Within PBEsol, As1 Ca2 N3 (Cmc2_1, No. 36) is found to have a S-wave velocity of the polycrystalline material of 3.607 km/s and a Debye temperature ΘD from the average sound velocity of 488.1 K.